When MoNi4Pd2 (space group P1) is calculated with r2SCAN, the magnetisation is 0.14 T and the spin polarisation at Fermi level is -25 %. When CeAsO3 (space group P2_1/c) is calculated with r2SCAN+U, the magnetisation is 0.16 T. We ran r2SCAN on Mn2Pt5Cu (space group I4/mmm) and found that its magnetisation is 0.87 T and its spin polarisation at Fermi level is 14 %. We ran r2SCAN+rVV10 on copper nitrate (space group P-1) and found that its magnetisation is 0.12 T. When Cs3Be2Cl8 (space group R-3m) is calculated with r2SCAN+rVV10, the magnetisation is 0.031 T and the spin polarisation at Fermi level is -94 %. When monoclinic Cr3Te4 is calculated with r2SCAN+rVV10, the magnetisation is 0.68 T and the spin polarisation at Fermi level is 99 %. Experiment gives it a saturation moment per atom of 0.986 μB (monoclinic). We ran r2SCAN+rVV10 on Pu2Br3F2 (space group C2/m) and found that its magnetisation is 0.72 T. We ran r2SCAN on Fe2Ir (space group C2/m) and found that its magnetisation is 1.96 T and its spin polarisation at Fermi level is -32 %. When Ni3Cr2Sb(PO4)6 (space group R3) is calculated with r2SCAN+U, the magnetisation is 0.30 T and the spin polarisation at Fermi level is 99 %. We ran r2SCAN on Li2CaYF8 (space group I-4) and found that its magnetisation is 0.080 T and its spin polarisation at Fermi level is -100 %. When SrAm2Se4 (space group I-42d) is calculated with r2SCAN+rVV10, the magnetisation is 0.79 T and the spin polarisation at Fermi level is 100 %. When Fe5Co2 (space group I4/mmm) is calculated with r2SCAN, the magnetisation is 2.50 T and the spin polarisation at Fermi level is -23 %. When Fe3Ni6Cu (space group P2_1/m) is calculated with r2SCAN, the magnetisation is 1.40 T and the spin polarisation at Fermi level is -53 %. When CaMn4Se8 (space group R-3m) is calculated with r2SCAN, the magnetisation is 0.50 T and the spin polarisation at Fermi level is 100 %. We ran r2SCAN on V5Al8 (space group Cm) and found that its magnetisation is 0.040 T and its spin polarisation at Fermi level is 8 %. When Rb3Ac3UTe8 (space group R-3m) is calculated with r2SCAN+rVV10, the magnetisation is 0.035 T.